First-principles data

One He atom in non-crystalline SiO2 with 1 mol of OH per 6 mol of Si (simulation cell Si36O75H6) (at one cell's bottleneck, in a ring of 11 Si and 11 O atoms, centred 1.54 Å from the nearest atom of the undisturbed glass, closest contact He to H 1.78 Å) was studied in PBE0-D3(BJ) on r2SCAN+rVV10 geometries (remark: not checked against measurements; the glass is a bond-switching model), where its barrier to permeation (highest point of the easiest path through the glass, relative to the free gas) equals 0.22 eV and its barrier to diffusion (highest point of the easiest path through the glass, relative to the lowest site) equals 0.28 eV.

Within PBE0-D3(BJ) on r2SCAN+rVV10 geometries, one NO molecule in borophosphosilicate glass with three B and two P to 14 Si (modelled as Si28B6P4O75) (at one cell's bottleneck, in a ring of 5 Si, 3 B, 2 P and 10 O atoms, centred 1.93 Å from the nearest atom of the undisturbed glass, closest contact N to O 2.33 Å) (remark: not checked against measurements; the glass is a bond-switching model; the search can miss sites where the gas takes an electron or reacts) is found to have a barrier to permeation (highest point of the easiest path through the glass, relative to the free gas) of 0.85 eV and a barrier to diffusion (highest point of the easiest path through the glass, relative to the lowest site) of 1.12 eV.

One HF molecule in non-crystalline Si4O5N2 (at one cell's bottleneck, in a ring of 6 Si, 3 N and 3 O atoms, centred 2.16 Å from the nearest atom of the undisturbed glass, closest contact H to N 1.48 Å) was studied in r2SCAN on r2SCAN+rVV10 geometries (remark: not checked against measurements; a learned potential made the glass; for the intact gas, which may also react with the glass), where its barrier to permeation (highest point of the easiest path through the glass, relative to the free gas) equals 0.77 eV and its barrier to diffusion (highest point of the easiest path through the glass, relative to the lowest site) equals 1.27 eV.

One Kr atom in amorphous HfO2 (at one cell's bottleneck, in a ring of 4 Hf and 4 O atoms, centred 1.99 Å from the nearest atom of the undisturbed glass, closest contact Kr to O 2.47 Å) was studied in rev-vdW-DF2 on r2SCAN+rVV10 geometries (remark: not checked against measurements; a learned potential made the glass; bonds of the glass change; a lower path may be missing), where its barrier to permeation (highest point of the easiest path through the glass, relative to the free gas) equals 5.91 eV and its barrier to diffusion (highest point of the easiest path through the glass, relative to the lowest site) equals 3.68 eV.

Within r2SCAN+rVV10, one HCl molecule in densified amorphous SiO2 network (at one cell's bottleneck, in a ring of 9 Si and 9 O atoms, centred 1.99 Å from the nearest atom of the undisturbed glass, closest contact H to O 1.51 Å) (remark: not checked against measurements; the glass is a bond-switching model; for the intact gas, which may also react with the glass; the top is approximate, as no saddle converged) is found to have a barrier to permeation (highest point of the easiest path through the glass, relative to the free gas) of 2.24 eV, a barrier to diffusion (highest point of the easiest path through the glass, relative to the lowest site) of 2.24 eV and a zero-point correction to the barrier to permeation of 0.08 eV.

Within r2SCAN on r2SCAN+rVV10 geometries, one triplet O2 molecule in amorphous phosphosilicate with a 1:8 phosphorus-to-silicon atom ratio (represented by Si32P4O74) (remark: not checked against measurements; the glass is a bond-switching model; the search can miss sites where the gas takes an electron or reacts) is found to have a barrier to permeation (highest point of the easiest path through the glass, relative to the free gas, median over 5 cells) of 0.79 eV and a barrier to diffusion (highest point of the easiest path through the glass, relative to the lowest site, median over 5 cells) of 0.87 eV.

One H2 molecule in non-crystalline Si2N2O (at one cell's bottleneck, in a ring of 7 Si, 5 N and 2 O atoms, centred 1.96 Å from the nearest atom of the undisturbed glass, closest contact H to O 1.99 Å) was studied in rev-vdW-DF2 on r2SCAN+rVV10 geometries (remark: not checked against measurements; a learned potential made the glass), where its barrier to permeation (highest point of the easiest path through the glass, relative to the free gas) equals 1.19 eV and its barrier to diffusion (highest point of the easiest path through the glass, relative to the lowest site) equals 1.10 eV.

Within r2SCAN on r2SCAN+rVV10 geometries, one He atom in carbon-doped oxide (SiCOH) with two CH3 for every three Si (amorphous Si27C18O45H54 model) (remark: not checked against measurements; the glass is a bond-switching model; in some cells the gas only turns or shifts at the saddle, or a lower path may be missing, or what the saddle joins is unconfirmed, or the barrier is only a lower bound for its path) is found to have a barrier to permeation (highest point of the easiest path through the glass, relative to the free gas, median over 5 cells) of 0.12 eV and a barrier to diffusion (highest point of the easiest path through the glass, relative to the lowest site, median over 5 cells) of 0.12 eV.

One He atom in hydrogenated a-C containing 36 atom % H (C96H54 supercell) (at one cell's bottleneck, in a ring of 26 C atoms, centred 1.47 Å from the nearest atom of the undisturbed glass, closest contact He to H 1.81 Å) was studied in r2SCAN on r2SCAN+rVV10 geometries (remark: not checked against measurements; the glass is a bond-switching model), where its barrier to permeation (highest point of the easiest path through the glass, relative to the free gas) equals 0.58 eV and its barrier to diffusion (highest point of the easiest path through the glass, relative to the lowest site) equals 0.57 eV.

Within r2SCAN+rVV10, one Ne atom in hydrogenated amorphous silicon carbonitride (SiCN:H) with 21% H (modelled as Si46N32C26H28) (at one cell's bottleneck, in a ring of 9 Si, 4 C and 5 N atoms, centred 1.45 Å from the nearest atom of the undisturbed glass, closest contact Ne to H 1.82 Å) (remark: not checked against measurements; the glass is a bond-switching model) is found to have a barrier to permeation (highest point of the easiest path through the glass, relative to the free gas) of 1.00 eV, a barrier to diffusion (highest point of the easiest path through the glass, relative to the lowest site) of 1.13 eV and a zero-point correction to the barrier to permeation of 0.03 eV.

One H2O molecule in amorphous SiOC (9 at.% C, no H, modeled as Si42C10O64) (at one cell's bottleneck, centred 2.4 Å from the nearest atom of the undisturbed glass, closest contact H to O 1.98 Å) was studied in rev-vdW-DF2 on r2SCAN+rVV10 geometries (remark: not checked against measurements; the glass is a bond-switching model; for the intact gas, which may also react with the glass; the gas only turns or shifts at the saddle; the top is approximate, as no saddle converged), where its barrier to permeation (highest point of the easiest path through the glass, relative to the free gas) equals 0.00 eV and its barrier to diffusion (highest point of the easiest path through the glass, relative to the lowest site) equals 0.74 eV.

One CO2 molecule in organosilicate glass (SiCOH) with 25% of its bridges as Si-CH2-Si (Si32C16O48H32 model) (at one cell's bottleneck, in a ring of 8 Si and 8 O atoms, centred 2.13 Å from the nearest atom of the undisturbed glass, closest contact O to H 2.10 Å) was studied in r2SCAN+rVV10 (remark: not checked against measurements; the glass is a bond-switching model), where its barrier to permeation (highest point of the easiest path through the glass, relative to the free gas) equals 0.06 eV, its barrier to diffusion (highest point of the easiest path through the glass, relative to the lowest site) equals 0.47 eV and its zero-point correction to the barrier to permeation equals 0.03 eV.

Within PBE0-D3(BJ) on r2SCAN+rVV10 geometries, one NH3 molecule in hydrogenated amorphous silicon carbonitride (SiCN:H) with 39% H (modelled as Si36N22C28H54) (at one cell's bottleneck, centred 1.9 Å from the nearest atom of the undisturbed glass, closest contact N to H 2.02 Å) (remark: not checked against measurements; the glass is a bond-switching model) is found to have a barrier to permeation (highest point of the easiest path through the glass, relative to the free gas) of 0.17 eV and a barrier to diffusion (highest point of the easiest path through the glass, relative to the lowest site) of 0.77 eV.

One Ne atom in hydrogenated amorphous silicon, with 10% H (modelled as H12Si108) (at one cell's bottleneck, in a ring of 8 Si atoms, centred 1.15 Å from the nearest atom of the undisturbed glass, closest contact Ne to H 2.02 Å) was studied in r2SCAN on r2SCAN+rVV10 geometries (remark: not checked against measurements; a learned potential made the glass; the top is approximate, as no saddle converged), where its barrier to permeation (highest point of the easiest path through the glass, relative to the free gas) equals 2.26 eV and its barrier to diffusion (highest point of the easiest path through the glass, relative to the lowest site) equals 2.32 eV.

One Xe atom in amorphous hydrogenated silicon carbide (a-SiC:H) containing 42 at.% hydrogen (Si40C44H60 model) (at one cell's bottleneck, in a ring of 14 Si and 11 C atoms, centred 1.14 Å from the nearest atom of the undisturbed glass, closest contact Xe to H 2.35 Å) was studied in r2SCAN+rVV10 (remark: not checked against measurements; the glass is a bond-switching model), where its barrier to permeation (highest point of the easiest path through the glass, relative to the free gas) equals 4.42 eV, its barrier to diffusion (highest point of the easiest path through the glass, relative to the lowest site) equals 3.28 eV and its zero-point correction to the barrier to permeation equals 0.02 eV.

Within r2SCAN on r2SCAN+rVV10 geometries, one N2 molecule in amorphous carbon-doped silicon oxide (SiCOH) with a methyl/Si molar ratio of unity (represented by Si22C22O33H66) (remark: not checked against measurements; the glass is a bond-switching model; in some cells what the saddle joins is unconfirmed, or a lower path may be missing, or the top is approximate, as no saddle converged, or the gas only turns or shifts at the saddle, or one of the path's saddles is unconfirmed, so the barrier may be too low) is found to have a barrier to permeation (highest point of the easiest path through the glass, relative to the free gas, median over 5 cells) of 0.42 eV and a barrier to diffusion (highest point of the easiest path through the glass, relative to the lowest site, median over 5 cells) of 0.43 eV.

Within rev-vdW-DF2 on r2SCAN+rVV10 geometries, one He atom in amorphous sp²-BN (at one cell's bottleneck, in a ring of 9 B and 9 N atoms, centred 2.19 Å from the nearest atom of the undisturbed glass, closest contact He to N 2.30 Å) (remark: not checked against measurements; the glass is a bond-switching model) is found to have a barrier to permeation (highest point of the easiest path through the glass, relative to the free gas) of 0.35 eV and a barrier to diffusion (highest point of the easiest path through the glass, relative to the lowest site) of 0.38 eV.

Within r2SCAN+rVV10, one Ar atom in non-crystalline GeS2 (at one cell's bottleneck, centred 2.48 Å from the nearest atom of the undisturbed glass, closest contact Ar to S 3.02 Å) (remark: not checked against measurements; a learned potential made the glass; the top is approximate, as no saddle converged) is found to have a barrier to permeation (highest point of the easiest path through the glass, relative to the free gas) of 0.70 eV, a barrier to diffusion (highest point of the easiest path through the glass, relative to the lowest site) of 0.88 eV and a zero-point correction to the barrier to permeation of 0.02 eV.

One H2O molecule in amorphous InGaZnO4 was studied in rev-vdW-DF2 on r2SCAN+rVV10 geometries (remark: not checked against measurements; a learned potential made the glass; for the intact gas, which may also react with the glass; may be too low, as a cell with no path isn't counted; in some cells the gas reacts beyond the saddle), where its barrier to permeation (highest point of the easiest path through the glass, relative to the free gas, median from one cell) equals 2.76 eV and its barrier to diffusion (highest point of the easiest path through the glass, relative to the lowest site, median from one cell) equals 2.95 eV.

Within r2SCAN on r2SCAN+rVV10 geometries, one He atom in hydrogenated silicon nitride glass (SiN:H, H atomic fraction 20%) represented by Si44N62H26 (at one cell's bottleneck, in a ring of 6 Si and 6 N atoms, centred 1.65 Å from the nearest atom of the undisturbed glass, closest contact He to H 1.76 Å) (remark: not checked against measurements; the glass is a bond-switching model) is found to have a barrier to permeation (highest point of the easiest path through the glass, relative to the free gas) of 1.08 eV and a barrier to diffusion (highest point of the easiest path through the glass, relative to the lowest site) of 0.99 eV.

One He atom in non-crystalline AlN (at one cell's bottleneck, in a ring of 4 Al and 4 N atoms, centred 1.69 Å from the nearest atom of the undisturbed glass, closest contact He to Al 1.80 Å) was studied in r2SCAN+rVV10 (remark: not checked against measurements; a learned potential made the glass; bonds of the glass change; counted from a lower form of the glass), where its barrier to permeation (highest point of the easiest path through the glass, relative to the free gas) equals 2.40 eV, its barrier to diffusion (highest point of the easiest path through the glass, relative to the lowest site) equals 1.86 eV and its zero-point correction to the barrier to permeation equals 0.10 eV.

Within r2SCAN on r2SCAN+rVV10 geometries, one Ne atom in non-crystalline ZrO2 (remark: not checked against measurements; a learned potential made the glass) is found to have a barrier to permeation (highest point of the easiest path through the glass, relative to the free gas, median over 5 cells) of 3.13 eV and a barrier to diffusion (highest point of the easiest path through the glass, relative to the lowest site, median over 5 cells) of 2.48 eV.

Within r2SCAN on r2SCAN+rVV10 geometries, one Cl2 molecule in amorphous SiOCN (hydrogen content 11 at.%, cell composition Si40O40N18C10H14) (at one cell's bottleneck, in a ring of 8 Si, 1 C, 2 N and 5 O atoms, centred 2.14 Å from the nearest atom of the undisturbed glass, closest contact Cl to H 2.41 Å) (remark: not checked against measurements; the glass is a bond-switching model; for the intact gas, which may also react with the glass) is found to have a barrier to permeation (highest point of the easiest path through the glass, relative to the free gas) of 0.99 eV and a barrier to diffusion (highest point of the easiest path through the glass, relative to the lowest site) of 0.99 eV.

One He atom in amorphous SiBCN (hydrogen content 8 at.%, cell composition Si28B24N54C8H10) was studied in rev-vdW-DF2 on r2SCAN+rVV10 geometries (remark: not checked against measurements; the glass is a bond-switching model), where its barrier to permeation (highest point of the easiest path through the glass, relative to the free gas, median over 5 cells) equals 0.31 eV and its barrier to diffusion (highest point of the easiest path through the glass, relative to the lowest site, median over 5 cells) equals 0.37 eV.